DFT results

Formula, Symmetry, Case, Theory, Remark, Result, experiment
AgAl3, R-3m, -, vdW-DF-C09, -, density of states within about 0.2 eV of the Fermi level 0.348 states/eV per atom, -
ordered In₀.₅Ga₀.₅P, Pmn2₁, "(100) slab, slab thickness = 4.0 Å", HSE06@PBE, -, ionization energy 5.94 eV, -
H₃AlS₃, P2₁2₁2₁, "V_S× defect (site 1 of 3), calculated in a cell of 28 atoms", PBE, -, mean outward shift of the defect site's first shell of neighbours -1.441 Å; largest shift of a host atom 1.586 Å, -
CrSi₂, I4/mmm, "(110) slab, slab thickness = 13.1 Å", r2SCAN, doubtful, work function 4.17 eV, CrSi2 (P6222): work function = 3.9 eV (approximate mid-value of reported values)
TiSnPt2S2Se6, Cm, -, LAK, -, computed band gap 0.49 eV, -
AgSn₂, Fm3̄m, "(111) slab, slab thickness = 7.9 Å", PBE, -, surface energy 0.37 J/m2, -
W2Mo2SSe7, P3m1, "neutral Se-on-Mo antisite (site 2 of 2), 36-atom cell, from the pure elements", PBE+D3(BJ), -, defect formation energy 4.98 eV, -
ZrN, -, "(101̄0) thin film, about 11 Å thick, with carbon in place of the outermost nitrogen", PBEsol, -, mean distance to the nearest neighbour 2.250 Å; height between the outermost atoms 9.651 Å; distance from a replaced site to the nearest atom of the rest of the film 2.200 Å, -
ThPb, R3̄m, "(112̄0) slab, slab thickness = 8.7 Å", r2SCAN+SOC, -, work function 3.16 eV, -
ordered Zr₀.₅Ti₀.₅Si₂, Amm2, -, SevenNet-l3i5 (machine-learned potential), -, volume 15.5 Å³/atom, -
ullmannite-type PdSbS, P2₁3, "(001) slab, slab thickness = 6.3 Å", PBE, -, work function 4.78 eV, -
ordered InSe₀.₅S₀.₅, P3̄m1, "freestanding sheet, 1-layer-thick film", HSEsol, doubtful, electron affinity 4.33 eV, -